Simulation summary

Compound  Symmetry  Theory  Result
Y3Sc2InN6  P4/mmm  HSE12  elastic constant C33 353.4 GPa; elastic constant C44 144.1 GPa; Poisson's ratio (Hill average) 0.208; longitudinal speed of sound in a polycrystal 7.948 km/s; transverse speed of sound in a polycrystal 4.824 km/s; elastic Debye temperature 672.1 K
tetragonal Ta₃Ti₂  I4/mmm, No. 139  PBEsol  elastic constant C33 193.5 GPa; elastic constant C44 32.90 GPa; Drude plasma energy (mean over directions) 6.356 eV; Drude plasma energy (in the basal plane) 6.758 eV; Drude plasma energy (along c) 5.465 eV; resistivity times mean free path, ρλ (mean over directions) 4.788 10⁻¹⁶ Ω m²
tetragonal Al₅CoRh₄  P4/m, No. 83  PBEsol  elastic constant C33 326.4 GPa; elastic constant C44 125.8 GPa; Poisson's ratio (Hill average) 0.273; longitudinal speed of sound in a polycrystal 6.739 km/s; transverse speed of sound in a polycrystal 3.768 km/s; elastic Debye temperature 534.2 K
trigonal Pt₂Se₆Zr  P3̄m1, No. 164  HSE06+D3(BJ)  elastic constant C33 57.26 GPa; elastic constant C44 36.85 GPa; Poisson's ratio (Hill average) 0.214